First-principles data

## yttrium copper silicide YCuSi (space group #194)
r2SCAN results
states at the Fermi level per eV per atom of its element (Y 4d): 0.81
states at the Fermi level per eV per atom of its element (Cu 3d): 0.069
states at the Fermi level per eV per atom of its element (Si 3p): 0.16

## intermetallic Sr2Zn15Al2 (space group #166)
r2SCAN results
states at the Fermi level per eV per atom of its element (Sr 4d): 0.47
states at the Fermi level per eV per atom of its element (Zn 3d): 0.005
states at the Fermi level per eV per atom of its element (Al 3p): 0.20

## chromium nickel arsenide CrNi3As4 (space group #10)
r2SCAN results
states at the Fermi level per eV per atom of its element (Cr 3d): 0.62
states at the Fermi level per eV per atom of its element (Ni 3d): 0.44
states at the Fermi level per eV per atom of its element (As 4s): 0.047
states at the Fermi level per eV per atom of its element (As 4p): 0.31

## calcium cobalt platinum germanide CaCoPtGe2 (space group #119)
r2SCAN results
states at the Fermi level per eV per atom of its element (Ca 3d): 0.23
states at the Fermi level per eV per atom of its element (Co 3d): 0.56
states at the Fermi level per eV per atom of its element (Pt 5d): 0.20
states at the Fermi level per eV per atom of its element (Ge 4s): 0.031
states at the Fermi level per eV per atom of its element (Ge 4p): 0.26